{"compound": "CsCl-type CdO", "system": "pressure: 6 GPa", "method": "HSE06", "density of states within about 0.2 eV of the Fermi level [states/eV per atom]": 0.095}
{"compound": "NbO6ScSr2", "space_group": "P4/mbm", "method": "PBEsol", "electron effective mass [electron masses]": 0.45}
{"compound": "AuSbZr", "space_group": "Pnma", "method": "MS-PBEl", "computed band gap [eV]": 0.00}
{"compound": "Ga2La", "space_group": "P6/mmm", "system": "-2% strain applied along the [1-100] axis", "method": "MS2", "density of states within about 0.2 eV of the Fermi level [states/eV per atom]": 0.544, "mean Fermi velocity [10⁵ m/s]": 4.792, "energy relative to the unstrained cell [meV/atom]": 4.700, "uniaxial stress, positive in tension [GPa]": -3.068}
{"compound": "As2In3Sb", "space_group": "Immm", "system": "biaxial ε∥ = +2%, (001) plane", "method": "HISS", "density of states within about 0.2 eV of the Fermi level [states/eV per atom]": 0.476, "energy relative to the unstrained cell [meV/atom]": 6.397, "mean in-plane stress, positive in tension [GPa]": 1.845}
{"compound": "P2Sc4Se3", "space_group": "C2/m", "method": "r2SCAN", "computed band gap [eV]": 0.73}
{"compound": "InLaLi", "space_group": "P63/mmc", "method": "PBEsol", "formation energy [eV per atom]": -0.36}
{"compound": "BaLaNbO6Zn", "space_group": "P1", "system": "-1% strain applied along the [001] axis", "method": "PBEsol", "energy relative to the unstrained cell [meV/atom]": 0.753, "uniaxial stress, positive in tension [GPa]": -1.769}